Q: What does PBEsol give for Ba3CaSn2O8 (P-3m1)?
A: The me* is 0.40 m₀.

Task: estimate the PBEsol result for hexagonal CaCdOS (P6_3mc).
Answer: enthalpy of formation -1.7 eV per atom

In the lab, KrF2 (solid) at ambient pressure shows a density of 3.24 g/cm³ (tetragonal, calculated from lattice constants, X-ray).
Task: estimate the r2SCAN+D3(BJ) result for KrF2 (P42/mnm) (at 4 GPa).
Answer: theoretical density 3.982 g/cm3, average distance from each atom to its closest neighbor 1.885 Å and closest interatomic contact involving krypton 1.885 Å

Q: What does MACE-MPA-0 (machine-learned potential) give for tetragonal CoNiP (P4/nmm)?
A: The average volume per atom is 11 A^3/atom.

Task: estimate the CHGNet 0.3.0 (machine-learned potential) result for CdGd3O (R-3m) (-1% uniaxial strain along [0001]).
Answer: average volume per atom 24 A^3/atom

Q: What does LDA give for tetragonal Au2In4Bi (I4mm) (remark: doubtful: it includes the strain energy of another functional's geometry)?
A: The enthalpy of formation is 0.0 eV per atom.

Task: estimate the PBE0-1/3 result for trigonal HfVZr3S10 (P3m1).
Answer: total magnetic moment per atom 0.1 Bohr magnetons per atom

Q: What does PET-OMat-S (machine-learned potential) give for MnFe2Pt2Co (P4/mmm)?
A: The second-order elastic constant C44 is 90.55 GPa, the νH is 0.332, the longitudinal sound velocity vl (polycrystalline) is 4.639 km/s, the speed of sound (shear waves, polycrystal) is 2.327 km/s and the θD^el is 326.6 K.